Simulation summary

Formula; Space group; System; Theory; Lowest optical phonon at the zone centre (negative if imaginary) [cm⁻¹]
WO3; Pm-3m; +0.8% biaxial strain in the (001) plane; PET-OMat-S (machine-learned potential); -82.21